methylated amorphous SiO2 with 2.8 × 10¹⁴ Si-CH3/cm² and 1.4 × 10¹⁴ OH/cm² (SiOCH model), reaction RuCpEt(CO)2 → Ru(C5H5)Et(CO)* + CO (RuCpEt(CO)2 = dicarbonyl(cyclopentadienyl)(ethyl)ruthenium) at a full inhibitor layer of acetic acid (bound by AcOH + OH* → C2H3O2* + H2O; 0.7 per nm²), 1.45 nm² cell, gas at 10 Pa | transition-state theory on ωB97M-V//r2SCAN+rVV10 (remark: not checked against measurements; from a constrained structure, not a true saddle; one patch of a glass that a learned potential made; the slab may have a lower form; with estimated vibrations) | log10 of the rate constant from the adsorbed state in s⁻¹ at 250 °C: -6.2